DFT results

formula; system; functional; remark; result
amorphous multicomponent oxide with In, Ga and Zn cations in a mole ratio of 1:4:1; "O vacancy (charge +1; the missing O was bonded to 2 Ga; nearest metals Ga at 1.9 Å, Ga at 2.4 Å, Zn at 2.7 Å, Ga at 2.9 Å and Zn at 3.0 Å)"; DFT (r2SCAN); "not checked against measurements; a learned potential made the glass; this form is never the stable one in HSE06"; "standard deviation of the whole ESR pattern from In, Ga and H hyperfine splittings 98.5 mT; standard deviation of the whole ESR pattern from In, Ga and H hyperfine splittings (without the nucleus that adds most) 18.2 mT; participation ratio of the spin (as a share of a cell of about 170 atoms) 0.032"
amorphous InGaZnO4 (cooled at 270 K/ps); "O vacancy (charge +1; the missing O was bonded to 1 In, 1 Ga and 2 Zn; nearest metals Ga at 1.8 Å, In at 2.1 Å, Zn at 2.3 Å, Zn at 2.5 Å and In at 3.6 Å)"; LAK on r2SCAN geometries; "not checked against measurements; a learned potential made the glass; this form is never the stable one in HSE06"; "standard deviation of the whole ESR pattern from In, Ga and H hyperfine splittings 83.8 mT; standard deviation of the whole ESR pattern from In, Ga and H hyperfine splittings (without the nucleus that adds most) 57.1 mT; participation ratio of the spin (as a share of a cell of about 170 atoms) 0.056"
glassy Ga2O3; "interstitial H (charge 0; as a hydroxyl; nearest metals Ga at 2.1 Å, Ga at 2.4 Å, Ga at 2.6 Å, Ga at 2.9 Å and Ga at 3.4 Å)"; DFT (r2SCAN); "not checked against measurements; a learned potential made the glass; this form is never the stable one in HSE06"; "standard deviation of the whole ESR pattern from In, Ga and H hyperfine splittings 112.4 mT; standard deviation of the whole ESR pattern from In, Ga and H hyperfine splittings (without the nucleus that adds most) 3.4 mT; participation ratio of the spin (as a share of a cell of about 180 atoms) 0.023"
amorphous Ga-Zn-O with Ga:Zn = 2:1; "O vacancy (charge +1; the missing O was bonded to 3 Ga; nearest metals Ga at 1.6 Å, Ga at 1.8 Å, Ga at 1.9 Å, Ga at 3.3 Å and Zn at 3.5 Å)"; DFT (r2SCAN); "not checked against measurements; a learned potential made the glass; it may ionize in a larger cell; this form is never the stable one in HSE06"; "standard deviation of the whole ESR pattern from In, Ga and H hyperfine splittings 59.7 mT; standard deviation of the whole ESR pattern from In, Ga and H hyperfine splittings (without the nucleus that adds most) 23.8 mT; participation ratio of the spin (as a share of a cell of about 170 atoms) 0.062"
amorphous multicomponent oxide with In, Ga and Zn cations in a mole ratio of 1:1:2; "interstitial H (charge 0; as H on metal; nearest metals Zn at 1.7 Å, In at 1.8 Å, Zn at 2.7 Å, Ga at 3.3 Å and In at 3.4 Å)"; LAK on r2SCAN geometries; "not checked against measurements; a learned potential made the glass; the structure isn't a minimum in HSE06; this form is never the stable one in HSE06"; "standard deviation of the whole ESR pattern from In, Ga and H hyperfine splittings 21.5 mT; standard deviation of the whole ESR pattern from In, Ga and H hyperfine splittings (without the nucleus that adds most) 16.0 mT; participation ratio of the spin (as a share of a cell of about 160 atoms) 0.071"
amorphous Ga-Zn oxide (Ga:Zn = 5:1); O vacancy (charge +1); LAK on r2SCAN geometries; "not checked against measurements; a learned potential made the glass; such forms are almost never the stable ones; some sites may ionize in a larger cell; some sites aren't minima in HSE06"; "standard deviation of the whole ESR pattern from In, Ga and H hyperfine splittings (mean over 29 sites) 99.2 mT; standard deviation of the whole ESR pattern from In, Ga and H hyperfine splittings (lowest of 29 sites) 40.5 mT; standard deviation of the whole ESR pattern from In, Ga and H hyperfine splittings (highest of 29 sites) 176.5 mT; scatter (1σ) of the standard deviation of the whole ESR pattern from In, Ga and H hyperfine splittings (over 29 sites) 38.4 mT"
amorphous Ga-Zn oxide (Ga:Zn = 1:1); "O vacancy (charge +1; the missing O was bonded to 2 Ga and 2 Zn; nearest metals Ga at 1.8 Å, Ga at 1.8 Å, Zn at 2.3 Å, Zn at 2.4 Å and Zn at 3.5 Å)"; HSE06 on r2SCAN geometries; "not checked against measurements; a learned potential made the glass; this form is never the stable one in HSE06"; "standard deviation of the whole ESR pattern from In, Ga and H hyperfine splittings 80.1 mT; standard deviation of the whole ESR pattern from In, Ga and H hyperfine splittings (without the nucleus that adds most) 7.9 mT; participation ratio of the spin (as a share of a cell of about 160 atoms) 0.037"
amorphous multicomponent oxide with In, Ga and Zn cations in a mole ratio of 2:3:1; "interstitial H (charge 0; as H on metal; nearest metals Zn at 1.8 Å, Ga at 2.6 Å, Ga at 2.7 Å, Ga at 2.9 Å and Zn at 3.1 Å)"; HSE06 on r2SCAN geometries; "not checked against measurements; a learned potential made the glass; this form is never the stable one in HSE06"; "standard deviation of the whole ESR pattern from In, Ga and H hyperfine splittings 19.7 mT; standard deviation of the whole ESR pattern from In, Ga and H hyperfine splittings (without the nucleus that adds most) 2.1 mT; participation ratio of the spin (as a share of a cell of about 170 atoms) 0.026"
amorphous multicomponent oxide with In, Ga and Zn cations in a mole ratio of 2:1:3; "O vacancy holding one H (charge 0; as H on metal; the missing O was bonded to 2 In, 1 Ga and 1 Zn; nearest metals In at 1.7 Å, In at 1.8 Å, Ga at 2.5 Å, Zn at 2.6 Å and Zn at 3.2 Å)"; DFT (r2SCAN); "not checked against measurements; a learned potential made the glass; this form is never the stable one in HSE06"; "standard deviation of the whole ESR pattern from In, Ga and H hyperfine splittings 264.2 mT; standard deviation of the whole ESR pattern from In, Ga and H hyperfine splittings (without the nucleus that adds most) 145.6 mT; participation ratio of the spin (as a share of a cell of about 160 atoms) 0.061"
amorphous In-Zn-O with In:Zn = 1:5; "interstitial H (charge 0; as H on metal; nearest metals Zn at 1.7 Å, Zn at 1.7 Å, Zn at 2.5 Å, Zn at 2.9 Å and Zn at 3.0 Å)"; DFT (r2SCAN); "not checked against measurements; a learned potential made the glass; the structure isn't a minimum in HSE06; this form is never the stable one in HSE06"; "standard deviation of the whole ESR pattern from In, Ga and H hyperfine splittings 10.3 mT; standard deviation of the whole ESR pattern from In, Ga and H hyperfine splittings (without the nucleus that adds most) 2.7 mT; participation ratio of the spin (as a share of a cell of about 150 atoms) 0.069"
amorphous Ga-Zn-O with Ga:Zn = 1:5; "interstitial H (charge 0; as H on metal; nearest metals Zn at 1.7 Å, Zn at 1.8 Å, Zn at 3.0 Å, Zn at 3.2 Å and Zn at 3.3 Å)"; DFT (r2SCAN); "not checked against measurements; a learned potential made the glass; this form is never the stable one in HSE06"; "standard deviation of the whole ESR pattern from In, Ga and H hyperfine splittings 10.4 mT; standard deviation of the whole ESR pattern from In, Ga and H hyperfine splittings (without the nucleus that adds most) 0.3 mT; participation ratio of the spin (as a share of a cell of about 150 atoms) 0.064"
amorphous multicomponent oxide with In, Ga and Zn cations in a mole ratio of 1:2:1; "O vacancy holding one H (charge 0; with one electron trapped on metals)"; HSE06 on r2SCAN geometries; "not checked against measurements; a learned potential made the glass; such forms are almost never the stable ones; some sites may ionize in a larger cell"; "standard deviation of the whole ESR pattern from In, Ga and H hyperfine splittings (mean over 13 sites) 384.7 mT; standard deviation of the whole ESR pattern from In, Ga and H hyperfine splittings (lowest of 13 sites) 59.9 mT; standard deviation of the whole ESR pattern from In, Ga and H hyperfine splittings (highest of 13 sites) 861.8 mT; scatter (1σ) of the standard deviation of the whole ESR pattern from In, Ga and H hyperfine splittings (over 13 sites) 270.3 mT"
amorphous multicomponent oxide with In, Ga and Zn cations in a mole ratio of 1:3:6; "interstitial H (charge 0; as H on metal; nearest metals Zn at 1.8 Å, Zn at 1.8 Å, Ga at 2.9 Å, Ga at 2.9 Å and Zn at 3.2 Å)"; HSE06 on r2SCAN geometries; "not checked against measurements; a learned potential made the glass; the structure isn't a minimum in HSE06; this form is never the stable one in HSE06"; "standard deviation of the whole ESR pattern from In, Ga and H hyperfine splittings 16.0 mT; standard deviation of the whole ESR pattern from In, Ga and H hyperfine splittings (without the nucleus that adds most) 1.6 mT; participation ratio of the spin (as a share of a cell of about 150 atoms) 0.034"